Computed values

vdW-DF-cx gives a (001) slab of SnCs2O2 (space group P21/m) an ionization energy of 2.17 eV. VASP (HSE06) predicts that (111)-oriented silicon with a mixed monolayer (⅓ SH, ⅔ H) under an applied strain of −2% has an electron affinity of 4.08 eV.